Simulation summary

Dy4SnSiS2 in I-4m2, #119; SevenNet-0 (machine-learned potential); bulk modulus B 77 GPa